When MnTaS₄ (space group P2/m) is calculated with r2SCAN+rVV10, the saturation magnetization is 0.38 T and the spin polarization at the Fermi level is 46 %. We ran r²SCAN on RuPdIn₂ (space group P4/mmm) and found that its minimum Ru–In interatomic distance is 2.77 Å and its minimum Pd–In interatomic distance is 2.83 Å.